Simulation summary

Zr5IrCu4 in P4/mmm, No. 123 by r²SCAN => net magnetic moment μ 0.0 μB/atom